Simulation summary

At the ωB97M-V//ωB97X-D3(BJ) level, gaseous SeHMe (name: hydrido(methyl)selenium) (remark: not checked against measurements; the ion is at best metastable) shows an adiabatic electron affinity (the anion is in loosely held pieces) of -0.49 eV.

According to r2SCAN-D4//ωB97X-D3(BJ), gaseous In(NMe3) (name: (trimethylamine)indium) (remark: not checked against measurements; more diffuse functions might bind the anion more; the ion is at best metastable; a dipole-bound anion wouldn't show in this basis) has an adiabatic electron affinity of 0.22 eV.

According to B2GP-PLYP-D3(BJ)//ωB97X-D3(BJ), gaseous CF2ClCF2Cl (name: 1,2-dichlorotetrafluoroethane) (remark: not checked against measurements) has an adiabatic electron affinity (the anion is much stretched) of 0.78 eV and an anion vertical detachment energy (the anion is much stretched) of 3.03 eV.

At the PBE0-D3(BJ)//ωB97X-D3(BJ) level, gaseous Ta(SH)4 (name: tetrakis(sulfanyl)tantalum) (remark: not checked against measurements; a ground state's spin is unsure) shows an adiabatic electron affinity of 1.38 eV and an anion vertical detachment energy of 1.72 eV.

According to B2GP-PLYP-D3(BJ)//ωB97X-D3(BJ), gaseous Ti(C5Me5)(OMe)2 (name: dimethoxo(pentamethylcyclopentadienyl)titanium) (remark: not checked against measurements; a ground state's spin is unsure; more diffuse functions might bind the anion more; the ion is at best metastable) has an adiabatic electron affinity of -0.10 eV and an anion vertical detachment energy of 0.03 eV.

At the B2GP-PLYP-D3(BJ)//ωB97X-D3(BJ) level, gaseous CoCp(CO)2 (name: dicarbonyl(cyclopentadienyl)cobalt) (remark: not checked against measurements; the double hybrid and the other functionals disagree) shows an adiabatic electron affinity of -1.34 eV and an anion vertical detachment energy of 0.17 eV.

According to B2GP-PLYP-D3(BJ)//ωB97X-D3(BJ), gaseous TeOF (name: fluorooxotellurium) has an adiabatic electron affinity of 1.95 eV.

According to B2GP-PLYP-D3(BJ)//ωB97X-D3(BJ), gaseous MoH(CO) (name: carbonylhydridomolybdenum) (remark: not checked against measurements; a ground state's spin is unsure; spin-contaminated) has an adiabatic electron affinity of 0.89 eV and an anion vertical detachment energy of 1.21 eV.

According to ωB97M-V//ωB97X-D3(BJ), gaseous SiCl(OMe2) (name: chloro(dimethyl ether)silicon) (remark: not checked against measurements) has an adiabatic electron affinity (the anion is in loosely held pieces) of 0.68 eV.

According to r2SCAN-D4//ωB97X-D3(BJ), gaseous SiCl2BrI (name: bromodichloroiodosilane) (remark: not checked against measurements) has an adiabatic electron affinity of 1.50 eV and an anion vertical detachment energy of 2.83 eV.

According to PBE0-D3(BJ)//ωB97X-D3(BJ), gaseous SiF4(thf) (name: tetrafluoro(tetrahydrofuran)silicon) (remark: not checked against measurements; the ion is at best metastable; a dipole-bound anion wouldn't show in this basis) has an adiabatic electron affinity (the anion is in loosely held pieces) of -0.12 eV.

At the B2GP-PLYP-D3(BJ)//ωB97X-D3(BJ) level, gaseous Mo(Me-amd) (name: (N,N'-dimethylacetamidinato)molybdenum) (remark: not checked against measurements; a ground state's spin is unsure) shows an adiabatic electron affinity of 0.39 eV and an anion vertical detachment energy of 0.59 eV.

At the CCSD(T)//ωB97X-D3(BJ) level, gaseous NS (name: nitrogen monosulfide) shows an adiabatic electron affinity of 1.17 eV.

At the ωB97M-V//ωB97X-D3(BJ) level, gaseous GaCl2(thf) (name: dichloro(tetrahydrofuran)gallium) (remark: not checked against measurements) shows an adiabatic electron affinity (the anion is in loosely held pieces) of 2.63 eV.

At the r2SCAN-D4//ωB97X-D3(BJ) level, gaseous ZnH(NEt2) (name: (diethylamido)hydridozinc) (remark: not checked against measurements; the ion is at best metastable) shows an adiabatic electron affinity of -0.24 eV and an anion vertical detachment energy of 0.84 eV.

According to PBE0-D3(BJ)//ωB97X-D3(BJ), gaseous GaMe2(iPr) (name: isopropyldimethylgallium) (remark: not checked against measurements; the ion is at best metastable) has an adiabatic electron affinity of -0.01 eV and an anion vertical detachment energy of 0.74 eV.

At the ωB97M-V//ωB97X-D3(BJ) level, gaseous TaOI2 (name: diiodooxotantalum) (remark: not checked against measurements; a ground state's spin is unsure) shows an adiabatic electron affinity of 2.06 eV.

According to B2GP-PLYP-D3(BJ)//ωB97X-D3(BJ), gaseous AlH(OMe)2 (name: hydridodimethoxoaluminium) (remark: not checked against measurements; the ion is at best metastable) has an adiabatic electron affinity of -0.06 eV and an anion vertical detachment energy of 0.95 eV.

At the B2GP-PLYP-D3(BJ)//ωB97X-D3(BJ) level, gaseous SeO2F (name: fluorodioxoselenium) shows an adiabatic electron affinity of 4.41 eV.

At the r2SCAN-D4//ωB97X-D3(BJ) level, gaseous SiH3(CF3) (name: (trifluoromethyl)silane) (remark: this method's mean absolute error is over its lab check's limit; the ion is at best metastable) shows an adiabatic electron affinity of -0.28 eV.

According to B2GP-PLYP-D3(BJ)//ωB97X-D3(BJ), gaseous MnCl(CO)2 (name: dicarbonylchloromanganese) (remark: not checked against measurements; spin-contaminated; a ground state's spin is unsure) has an adiabatic electron affinity of 1.54 eV.

At the CCSD(T)//ωB97X-D3(BJ) level, gaseous O2CH (name: the neutral radical of the formato ligand) shows an adiabatic electron affinity of 3.57 eV.

At the ωB97M-V//ωB97X-D3(BJ) level, gaseous Se(NCO) (name: (isocyanato)selenium) (remark: not checked against measurements) shows an adiabatic electron affinity of 2.55 eV.

At the PBE0-D3(BJ)//ωB97X-D3(BJ) level, gaseous CF2BrCF2Br (name: 1,2-dibromotetrafluoroethane) (remark: not checked against measurements) shows an adiabatic electron affinity of 1.41 eV and an anion vertical detachment energy of 3.08 eV.